Calculated properties

[DFT-r2SCAN] amorphous In-Ga-Zn oxide (In:Ga:Zn = 4:2:3), Zn atom (bonded to 4 O; 2.46 Å from the defect) at interstitial H (charge +1; as a hydroxyl; nearest metals Zn at 2.5 Å, In at 2.6 Å, Ga at 2.6 Å, In at 3.3 Å and Ga at 3.4 Å) (remark: such values missed their lab check; a learned potential made the glass; includes a lasting rearrangement of the glass; the sign means little, as η is near 1): ⁶⁷Zn NMR quadrupolar coupling parameter C_Q = -27.4 MHz, asymmetry parameter η of the electric field gradient tensor = 0.94
[PBEsol on r²SCAN+rVV10 geometries] a free-standing (-111) film of 5 cation layers cut from monoclinic (P21/c) HfO2, in-plane lattice relaxed, with areas as cut, bare (remark: not checked against measurements): specific surface energy (mean of both faces) = 1.15 J m-2, ΔE_tot w.r.t. the bulk P21/c phase = 311.5 meV per cation, absolute difference in E_vac between the top and bottom surfaces = 0.00 eV
[DFT-PBEsol] non-polar orthorhombic (Pbcn) Hf0.5Zr0.5O2 with Ti on 25% of the cation sites, stress-free, one quasi-random Hf12Zr12Ti8O64 cell (remark: not checked against measurements): energy above the polar orthorhombic phase (Pca2_1) = 5.6 meV per formula unit
[harmonic transition-state theory on rev-vdW-DF2] elementary step SiCl₂SiCl₃* → SiCl₃* + SiCl₂* over the Si termination of hexagonal MoSi₂(101̄1) (remark: this method missed its lab check on barriers): 200 °C forward rate constant, log10(k/s⁻¹) = 8.9, 300 °C forward rate constant, log10(k/s⁻¹) = 9.6, 400 °C forward rate constant, log10(k/s⁻¹) = 10.0, log10 of the reverse rate constant in s⁻¹ at 300 °C, per site at unit coverages = 3.0
[rev-vdW-DF2] clean molybdenum (110) surface, ordered monolayer of the alcohol C12H26O (R-OH → RO* + ½ H2, R = dodecyl), 1-molecule cell, 4.77 molecules/nm² (remark: this kind of calculation missed its lab check; such tilts were far too large): θ_tilt of the chains (vs surface normal) = 33 degrees
[r²SCAN+rVV10] InGaZnO₄ (amorphous, OH-terminated, rearranged) with F substituted for OH at an areal density of 3.4 nm⁻², 1.16 nm^2 surface supercell (remark: one patch of a glass that a learned potential made): valence band maximum of the slab's upper half relative to vacuum = -7.45 eV, conduction band minimum of the slab's upper half relative to vacuum = -5.16 eV
[rev-vdW-DF2//r²SCAN+rVV10] β-Si₃N₄(0001) slab carrying 6.0 OH and 6.0 NH surface groups per nm², reaction O-H* + MoCl5 → O-MoCl4* + HCl, simulation cell cross-section 1.50 nm² (remark: r2SCAN+rVV10 missed its lab check on barriers; a higher saddle may lie on the way; includes a surface proton's move; the slab has a lower form): activation barrier from the adsorbed state = 1.57 eV
[DFT-HSE06] BN in F-43m, interstitial H, charge 0, spin 1/2, about C3v symmetry, nucleus: B with 4 N at 1.52 to 1.57 Å, 3.04 Å from the atom with the most spin, mean of 3 alike (remark: in a test radical the isotropic part was over 25% off the all-electron value): smallest-magnitude principal value of the ¹¹B hyperfine tensor = -2.09 MHz, middle ¹¹B hyperfine tensor eigenvalue (ordered by magnitude) = -4.65 MHz, largest-magnitude principal value of the ¹¹B hyperfine tensor = -5.81 MHz, core spin-polarisation contribution to the ¹¹B Fermi contact term = 0.34 MHz
[r²SCAN on r²SCAN+rVV10 geometries] bare Ru(0001) surface, F atom (bonded to 3 Ru of the surface) of the adsorbed product of the step WF6 → WF5* + F*, surface concentration Γ = 0.99 nm⁻² (remark: the product may have lower forms): initial-state Bader charge of F (no core hole) = -0.65 e, final-state partial charge on F from Bader analysis, including the charge of the core hole = -0.04 e, adsorbate's uptake of Bader electrons in response to core ionisation (overstates the charge transfer) = 0.45
[ωB97M-V//ωB97X-D3(BJ)] gas-phase ion-pair formation e⁻ + ZnMe(NSi2H6) → Zn(NSi2H6)⁻ + CH3⁺ + e⁻ (remark: not checked against measurements): reaction threshold energy from thermochemistry at 0 K = 10.89 eV
[DD-RSH-CAM] orthorhombic ordered Hf₀.₅Zr₀.₅O₂ in Cmmm, Si_O, Wyckoff site 4g with 1 Hf and 2 Zr neighbors at an average distance of 2.10 Å (remark: a charge may not be stable): (3-/2-) defect level above the top of the valence band = 5.55 eV, (3-/2-) defect level below the bottom of the conduction band = 0.90 eV, (4-/3-) defect level above the top of the valence band = 5.73 eV, (4-/3-) defect level below the bottom of the conduction band = 0.72 eV
[r²SCAN+rVV10] superlattice of alternating (111) layers of perovskite SrTiO₃ and SrSnO₃, (m, n) = (1, 1) cation planes, stress σ = 0, SG P21/c, pc axes a ≤ b ≤ c (remark: this method missed its lab check; omits the quantum motion that keeps real SrTiO3 non-polar): frequency of the a-polarised soft phonon = 150 cm⁻¹, soft-mode frequency along the b axis = 142 cm⁻¹, c-axis soft-mode frequency = 142 cm⁻¹, proportion of the ionic dielectric response along a arising from the soft phonon = 0.26, soft-mode dielectric strength normalised to the sum over all polar phonons (E ∥ b) = 0.19, soft-mode fraction of the ionic dielectric constant along c = 0.19
[DFT-r2SCAN] interstitial H in amorphous In-Zn oxide (In:Zn = 1:5), Fermi level at the conduction band minimum, against ½H2 (remark: a learned potential made the glass; not checked against measurements): standard deviation over samples of the formation energy at the most stable site, charge +1 = 0.10 eV, standard deviation σ over samples of the formation energy E_f(q = -1) at each sample's most stable site, with q = -1 limited to hydride geometries = 0.28 eV
[HISS] interstitial F in amorphous Ga-Zn oxide (Ga:Zn = 1:5), at a site where it rests at charge -1 as a fluoride ion, with F bonded to Zn at 1.98 Å, Zn at 2.14 Å, Zn at 2.49 Å, Fermi level at the conduction band minimum, against ½F2 (remark: a learned potential made the glass; not checked against measurements; one site in one model): defect formation energy E^f[X^q] for q = -1 = -4.28 eV
[r²SCAN with HSE06 band edges] t-zirconium dioxide, S_O, under the most favourable growth conditions for the dopant, Δμ_S = -1.92 eV and Δμ_O = -4.68 eV relative to the elemental phases (remark: not checked against measurements): formation energy (charge +4, Fermi level at VBM) = -6.69 eV, formation energy (charge +2, Fermi level at VBM) = -2.32 eV, formation energy (charge +1, Fermi level at VBM) = 1.19 eV, formation energy (charge 0, Fermi level at VBM) = 2.77 eV, formation energy (E_F = E_g/2) = 2.77 eV
[r²SCAN ΔSCF] diamond cubic silicon in Fd3̄m, Ge_Si, charge 0, atom: Si with 3 Si at 2.35 Å and 1 Ge at 2.40 Å, 2.4 Å from the defect (remark: such values missed their lab check; one k-point can split like atoms by about 0.3 eV; the frozen core may make Si's shifts 10 to 20% too large): Si 2p core-level shift relative to the perfect crystal = 0.02 eV, initial-state Si 2p binding-energy shift with respect to the pristine crystal = 0.05 eV, final-state relaxation contribution to the Si 2p BE shift from the perfect-lattice value = -0.03 eV
[RPBE on r²SCAN+rVV10 geometries] Re adatom on free-standing N-doped monovacancy graphene, with the 3 atoms around the C vacancy replaced by N (remark: the same calculation in r2SCAN+rVV10 missed its lab check; a lower state that displaces an atom of the sheet isn't counted): energy of the most strongly bound site measured from the adatom state on the pristine sheet = -4.15 eV
[harmonic transition-state theory on optB88-vdW//rev-vdW-DF2] the reaction CH2CHC* → CHCHC* + H* on N/Ti-terminated TiN(100) (remark: the same calculation in rev-vdW-DF2 missed its lab check on barriers): 200 °C forward rate constant, log10(k/s⁻¹) = 0.1, 300 °C forward rate constant, log10(k/s⁻¹) = 2.3, 400 °C forward rate constant, log10(k/s⁻¹) = 3.9, log10 of the reverse rate constant in s⁻¹ at 300 °C, per site at unit coverages = 8.9
[HSE06-D3//r²SCAN+rVV10] C₂H₄/α-quartz SiO₂(0001) (bare, Si–O–Si-terminated), intact molecule, surface coverage 0.70 nm^-2 (remark: not checked against measurements): adsorption energy (negative if bound) = -0.22 eV
[rev-vdW-DF2//r²SCAN+rVV10] HfF₄ (amorphous), reaction Hf* + 4 F* + 3 CH4(g) → Hf vacancy + HfF(CH3)3(g) + 3 HF(g) at a top Hf atom (originally bonded to 6 F), 1.39 nm^2 surface supercell (remark: r2SCAN+rVV10 missed its lab check on which materials etch; one site of one small amorphous model): ΔE_rxn per atom removed (overall reaction) = 9.28 eV
[harmonic transition-state theory on rev-vdW-DF2] bond scission in CHNH* to give CH* and NH* on NiSi(010) with a mixed Ni–Si termination (axis convention b < a < c) (remark: this method missed its lab check on barriers): 200 °C forward rate constant, log10(k/s⁻¹) = -0.4, 300 °C forward rate constant, log10(k/s⁻¹) = 1.9, 400 °C forward rate constant, log10(k/s⁻¹) = 3.6, log10 of the reverse rate constant in s⁻¹ at 300 °C, per site at unit coverages = -4.1
[harmonic transition-state theory on optB88-vdW//rev-vdW-DF2] reaction tmm* → CH2C(CH)CH2* + H* on N-terminated ε-TaN(10-11), tmm: trimethylenemethane (remark: the same calculation in rev-vdW-DF2 missed its lab check on barriers): 200 °C forward rate constant, log10(k/s⁻¹) = 4.0, 300 °C forward rate constant, log10(k/s⁻¹) = 5.5, 400 °C forward rate constant, log10(k/s⁻¹) = 6.6, log10 of the reverse rate constant in s⁻¹ at 300 °C, per site at unit coverages = 2.4
[r²SCAN+rVV10] layered hexagonal GaN doped with 25 cat% Sc, held flat, epitaxial constraint: wurtzite-phase (0001), biaxial strain +1%, single quasirandom configuration, Ga₃₆Sc₁₂N₄₈: average Bader charge per Ga atom = 1.69 e, average Bader charge per Sc atom = 1.88 e, average Bader charge per N atom = -1.74 e
[ωB97M-V//ωB97X-D3(BJ)] gas-phase dissociation GaMe3(NH3)⁺ → GaMe2(NH3) + CH3⁺ (remark: not checked against measurements): ΔE_diss(0 K) = 5.28 eV